With r2SCAN+rVV10, we obtain for Cu3Ga (space group I4/mmm) a formation energy per atom of -0.1 eV/atom.
Calculations on Pd1 Si2 V2 (space group Immm) with r2SCAN+SOC yield a formation energy per atom of -0.4 eV/atom.
Calculations on ordered Mg0.5Zn0.5O (space group Pmc21) with HSE06 hybrid DFT yield a formation energy per atom of -2.2 eV/atom.
With SOGGA, we obtain for Hf1 V1 W2 (space group F-43m) a formation energy per atom of 0.1 eV/atom.
Calculations on Au2 Cu1 In1 (space group P4/mmm) with r2SCAN meta-GGA yield a formation energy per atom of -0.1 eV/atom.
With r2SCAN+SOC, we obtain for AgAuCuVTe4 (space group P222) (remark: doubtful: it includes the strain energy of another functional's geometry) a formation energy per atom of -0.2 eV/atom.
With r2SCAN meta-GGA, we obtain for ordered In0.5Ga0.5SbP2 (space group Amm2) a formation energy per atom of 0.0 eV/atom.
Calculations on BeZn3At8 (space group C2) with rVV10 yield a formation energy per atom of -0.5 eV/atom.
Calculations on Ag1 Cu2 Mg1 (space group I4/mmm) with TPSS yield a formation energy per atom of 0.0 eV/atom.
Calculations on Pb3 Se5 Te1 Zn3 (space group P3m1) with GGA-PBEsol yield a formation energy per atom of -0.4 eV/atom.
Calculations on Ag1 Cu1 Pt4 Ti4 (space group Pmm2) with MS-PBEl (remark: doubtful: it includes the strain energy of another functional's geometry) yield a formation energy per atom of -0.7 eV/atom.
With optB86b-vdW, we obtain for H4 Rb4 S3 Te1 (space group Cm) (remark: doubtful: it includes the strain energy of another functional's geometry) a formation energy per atom of -0.7 eV/atom.
Calculations on ordered HgS0.25Se0.25Te0.5 (space group P-42m) with TPSS (remark: doubtful: it includes the strain energy of another functional's geometry) yield a formation energy per atom of -0.1 eV/atom.
With SevenNet-l3i5+D3(BJ) (machine-learned potential), we obtain for ordered Si0.25Ge0.75SSe (space group Imm2) (remark: doubtful: it relaxed to a cell whose proportions differ from the given one's by over 8%) a formation energy per atom of -0.4 eV/atom.
Calculations on As6 Mg4 P1 V1 (space group Cm) with r2SCAN meta-GGA yield a formation energy per atom of -0.3 eV/atom.
Calculations on Al1 F6 Li1 Tl2 (space group Fm-3m) with WC yield a formation energy per atom of -2.7 eV/atom.